When Ba2PbWO6 in C2/m is calculated with DFT-r2SCAN, the mean atomic volume is 16.1 Å³ per atom.